Simulation summary

DFT-PBEsol run on orthorhombic ZrTi2HfO8 in Amm2 finished: mean distance from Ti to its 8 nearest neighbours = 2.145 Å